With SevenNet-0 (machine-learned potential), we obtain for Ta6AuSb (space group #200) (remark: doubtful: the cell and its end members may not have kept one structure) an excess enthalpy over a mechanical mixture of Pm-3n Ta3Sb and Pm-3n Ta3Au of -8.712 meV atom⁻¹.